According to HISS + transition-state theory with r2SCAN prefactors, interstitial N2 in a-InGaZnO4 (cooling rate 3 K/ps) (mean over sites beside voids) (remark: a learned potential made the glass; not checked against measurements; a lower hop is often missed; one hop doesn't show how mobile it is) has a log10 of the hop frequency (s⁻¹) of N2 over its lowest migration barrier at 100 °C, q = 0 of -10.9, a log10 of the hop frequency (s⁻¹) of N2 over its lowest migration barrier at 250 °C, q = 0 of -4.1 and a log10 of the hop frequency (s⁻¹) of N2 over its lowest migration barrier at 400 °C, q = 0 of -0.3.